{"formula": "Li₅Nb₆O₁₈", "sg": "#1", "xc": "r²SCAN", "magnetic polarization J [T]": 0.036}
{"formula": "Cs₂PdAt₂Cl₄", "sg": "#139", "xc": "r2SCAN shifted to the HSE06 gap + SOC", "static refractive index n(0)": 2.67, "electronic part of the relative permittivity (εel)": 7.15, "long-wavelength birefringence": 1.266, "birefringence (λ = 589 nm)": 0.150, "absorption threshold for vertical transitions at α = 1 μm⁻¹ [eV]": 1.20, "calculated optical absorption onset relative to Eg [eV]": 0.31}
{"formula": "YAlSi", "sg": "I41md", "xc": "r²SCAN", "DOS at the Fermi level [per eV per atom]": 0.069}
{"formula": "YbSc3(BO3)4", "sg": "P-1", "xc": "r²SCAN", "magnetic polarization J [T]": 0.056}
{"formula": "palmierite-type Ba₃Nb₂O₈", "xc": "r2SCAN shifted to the HSE06 gap", "absorption threshold for vertical transitions at α = 1 μm⁻¹ [eV]": 6.36, "calculated optical absorption onset relative to Eg [eV]": 0.22, "absorption threshold for vertical transitions at α = 10 μm⁻¹ [eV]": 6.46, "linear absorption coefficient (direct transitions, 589 nm) [per μm]": 0.00, "limiting efficiency of a 0.5-micrometre-thick solar cell based on the direct absorption spectrum [%]": 0.0}
{"formula": "K₃RuO₅", "sg": "#152", "xc": "HSE", "calculated energy gap [eV]": 1.8}
{"formula": "Y₅CuAu₄", "sg": "#123", "xc": "r²SCAN", "volume per atom [Å^3/atom]": 23}
{"formula": "RbRuO₄", "sg": "#88", "xc": "r2SCAN shifted to the HSE06 gap", "static refractive index n(0)": 1.98, "electronic part of the relative permittivity (εel)": 3.91, "n at 589 nm": 2.01, "long-wavelength birefringence": 0.057, "birefringence (λ = 589 nm)": 0.204, "absorption threshold for vertical transitions at α = 1 μm⁻¹ [eV]": 1.77}